Computed values

compound, symmetry, case, theory, ionization potential (IP) [eV]
barium gold lead oxide (BaAu₂PbO₄), C2/m, "(010)-oriented surface, 7.6 Å thin film", DFT (r2SCAN), 5.01